DFT (r2SCAN) gives an additional Au atom in organosilicate glass (SiCOH) with a 25% fraction of CH2 bridging groups (defect charge +2, energetically preferred site of each cell, arithmetic mean over cells) (remark: the glass is a bond-switching model; charge or spin leaves the guest in some cells) a Bader charge of Au of 0.42 e and a net spin moment of 1 μB.